First-principles data

Compound & Symmetry & System & Theory & Result \\
\hline
Pd$_{2}$Ta$_{5}$ & I4/mmm, no. 139 & - & PBEsol+SOC & electronic density of states near the Fermi level (within about 0.2 eV) 0.865 states/eV per atom \\
Ge$_{4}$Si$_{3}$Sn & P3m1, no. 156 & at 1 gigapascals & optB88-vdW & electronic density of states near the Fermi level (within about 0.2 eV) 0.111 states/eV per atom \\
AgPtTi & I4mm, no. 107 & - & PBEsol & electronic density of states near the Fermi level (within about 0.2 eV) 0.523 states/eV per atom; average v$_{F}$ 3.430 10⁵ m/s; Hill shear modulus 54.18 GPa; Hill-averaged Young's modulus 147.1 GPa; C$_{11}$ 214.0 GPa; C$_{12}$ 192.5 GPa \\
InNi$_{4}$Sc & F-43m, no. 216 & - & WC & electronic density of states near the Fermi level (within about 0.2 eV) 0.740 states/eV per atom \\